DFT results

Calculations on Ga2PN (P-4m2) (under 2 GPa) with PBEsol (remark: without LO-TO splitting) yield a highest-frequency Γ mode without LO–TO splitting of 502 cm-1.

Calculations on intermetallic MoNi (P4/mmm) (+1.6% biaxial strain parallel to (001)) with LDA (remark: without LO-TO splitting) yield a highest-frequency Γ mode without LO–TO splitting of 237 cm-1.

Calculations on pyrite-type magnesium ditelluride (+1.5% biaxial (111) strain at constant perpendicular cell length) with PBE (remark: without LO-TO splitting) yield a highest-frequency Γ mode without LO–TO splitting of 200 cm-1.

With LDA, we obtain for SnCuO2 (tin copper oxide) (P4mm) (remark: without LO-TO splitting) a highest-frequency Γ mode without LO–TO splitting of 564 cm-1.